compound & space group & system & method & relative volume variation [%] \\
\hline
NiAs-type PtBi & P63/mmc & at 3 GPa & PBEsol & -2.283 \\
Sr$_{2}$VSnS$_{6}$ & P$\bar{3}$m1, #164 & at 6 GPa & PBEsol & -10.30 \\